Simulation summary

formula & symmetry & system & theory & remark & result \\
\hline
cleavage of hydrogen from surface-bound CH₃NH, with CH₂NH and H both staying adsorbed, on CoSi₂(111) terminated by silicon & - & - & optB88-vdW//rev-vdW-DF2 & the same calculation in rev-vdW-DF2 missed its lab check & reaction barrier measured from the adsorbed reactant 1.39 eV \\
wurtzite Al₀.₆₇Sc₀.₃₃N doped with 8.33% Ga on the cation sites & - & (0001) film at 0% biaxial strain, one quasi-random Al28Sc16Ga4N48 cell & r2SCAN+rVV10 & - & mean basal-plane Born effective charge of N (⊥ c) -2.76 e; mean Z*_zz of N (z ∥ c) -2.93 e \\
clean NiSi(010) with adsorbed WCl₆, face indexed in Pnma with b the shortest axis & - & coverage 0.89 per nm², reacted: split into WCl4 (on Ni and Si) and 2 × Cl (on Si), 2 W-Cl bonds opened & r2SCAN+rVV10 & not checked against measurements; the thin slab distorts; the surface is metastable, as it has a lower form; other products may be lower & E_ads for reactive adsorption from the gas phase (negative if exothermic) -5.02 eV \\
Cu₂O(100) with 5.6 bridging OH/nm² (model of native copper oxide) & - & reaction [C6H6N]* + HfCl4 → Cl* + [C6H6N]HfCl3 at a full inhibitor layer of aniline (bound by aniline + OH* → C6H6N* + H2O; 4.2 per nm²), 1.43 nm² cell & HSE06-D3(BJ)//r2SCAN+rVV10 & not checked against measurements; from a constrained structure, not a true saddle & energy of the transition state with respect to the separated reactants 0.99 eV; E_a from the adsorbed state 1.54 eV \\
monoclinic HfO2(001) between Ti3AlC(001) electrodes & - & Al atom (bonded to 7 Ti at 2.80 to 3.05 Å and 1 Hf at 3.36 Å; in the electrode's outer plane) in a stack & r2SCAN ΔSCF & atoms' shifts narrowly missed their lab check; one small model of the interface; the stack's own moments are left out & XPS binding energy of Al 2p with respect to the Fermi level, calibrated to a single experimental line 72.21 eV \\
clean W(110) surface & - & reaction NMe3 → C3H8N* + H* (by C-H scission; NMe3 = trimethylamine), 1.13 nm² cell & RPBE//r2SCAN+rVV10 & not checked against measurements & ΔE, separated reactants → adsorbed products, annealed surface -0.73 eV \\
asymmetric (5̄ 5 6̄)/(2 1 1̄) grain boundary with 82° misorientation in θ-CuAl₂ & - & - & RPBE & not checked against measurements; sensitive to the k-points & E_GB 0.27 J/m2 \\
amorphous multicomponent oxide with In, Ga and Zn cations in a mole ratio of 2:1:1 & - & In atom (with a share of the trapped electrons; neighbours O at 2.09, 2.26 and 2.32 Å; nearest metal Zn at 2.60 Å; 3.84 Å from the defect) at interstitial H (charge -1; as a hydroxyl; nearest metals Ga at 2.4 Å, Zn at 2.5 Å, In at 2.6 Å, Zn at 2.7 Å and Ga at 3.1 Å) & DFT-r2SCAN & such values missed their lab check, which had only other elements; a learned potential made the glass; metals trap two of the electrons, and in HSE06 such forms are almost never as stable as charge +1; includes a lasting rearrangement of the glass & ¹¹⁵In C_Q -443 MHz; electric-field-gradient (EFG) asymmetry η 0.15 \\
GeSi₃ & P4̄m2, tetragonal & gold interstitial, an ordered alloy, with the pure elements as reservoirs & r2SCAN with HSE06 band edges & a lower state may be missing; not checked against measurements & ΔH_f (E_F = E_VBM + E_g/2) 2.66 eV; favored charge state for the Fermi level at the gap center 1 e \\
Pd₅ZnP & P4/mmm, tetragonal & - & TASK & not checked against measurements & (ρ₀λ)_a, constant mean free path 17.5 ×10⁻¹⁶ Ω m²; (ρ₀λ)_c, constant mean free path 12.3 ×10⁻¹⁶ Ω m²; ρλ averaged over directions at constant λ 15.4 ×10⁻¹⁶ Ω m² \\
bare Ru(0001) & - & C atom (bonded to 3 H and Si; one of 3 alike) of intact adsorbed SiMe3Cl, coverage 0.99 per nm² & RPBE ΔSCF on r2SCAN+rVV10 geometries & not checked against measurements; at best metastable, as a reacted form is lower & ΔBE(C 1s) vs. C bonded to 3 H and Si in Me3SiCl(g) after adding Φ of the adsorbate-free surface -0.99 eV \\
Cl atom loss from gaseous WCl₅ to form WCl₄ & - & - & B2GP-PLYP-D3(BJ)//ωB97X-D3(BJ) & not checked against measurements & bond dissociation energy (BDE) at 0 K 2.87 eV \\
m-ZrO₂ (1̄11) slab in vacuum (P21/c, 3 cation layers) & - & in-plane lattice relaxed, with areas as cut, bare & r2SCAN+rVV10 & not checked against measurements; the k-mesh can miss a band edge & ionization energy averaged over both surfaces 6.93 eV; E_vac − E_CBM averaged over both faces 2.85 eV; calculated band gap E_g (counting any surface states) 4.08 eV \\
polar orthorhombic (Pca21) HfO2 with Mo on 6.25% of the cation sites and compensating vacancies on 3.12% of the cation sites & - & stress-free, one quasi-random Hf29Mo2O64 cell, uniform polarization reversal through the tetragonal structure & DFT-PBEsol & not checked against measurements; the tetragonal structure is distorted & polarisation switching barrier 61.2 meV per formula unit; energy difference between the reversed and initial states at fixed dopant positions 4.3 meV per formula unit; P_s along c (ΔP/2) 54.4 μC cm⁻² \\
amorphous InGaZnO₄ (a-InGaZnO₄) & - & O atom (bonded to 2 Ga and 1 Zn; 3.92 Å from the defect) at an O vacancy (charge 0; the missing O was bonded to 1 Ga and 3 Zn; nearest metals Zn at 1.7 Å, Zn at 1.8 Å, Ga at 1.8 Å, Zn at 2.6 Å and In at 3.4 Å) & HSE06 on r2SCAN geometries & such values missed their lab check; a learned potential made the glass & ¹⁷O quadrupole coupling constant (C_Q) 3.66 MHz \\
cleavage of the Ge–Si bond by aqueous NH₂O⁻ in the Ge(SiH₃)(OH)₂-SiH₃ cluster model of SiGe & - & 3 further explicit waters, etchant at 1 mol/L, associative path & LC-ωPBE-D3(BJ)/SMD//B3LYP-D4 & this method missed its lab check; the change with temperature is unreliable; ωB97M-V's barriers for Ge and SiGe are far above those from measured etch rates & log10 of the Eyring rate constant per bond (s⁻¹) at 80 °C and 1 M etchant -1.9 \\